DFT results

## B3 magnesium selenide
GGA-PBEsol results
total energy with respect to the NiAs structure type: 41.32 meV per atom